Computed values

B3LYP-D4/C-PCM predicts that the intermediate of the GaCl$_2$(H$_2$O)-NHGa(OH)$_2$(H$_2$O) + HF reaction (GaN cluster model, Ga–N cleavage, in water) (3 further explicit waters, etchant at 1 mol/L, a path on which the metal first binds the new group; at this point: with the bond whole and a new group other than water on the metal) has a Ga–N(leaving group) distance of 1.951 angstrom, a Ga–F bond distance (new bond) of 1.829 angstrom and a ∠(new ligand–central atom–leaving group) of 109 degrees.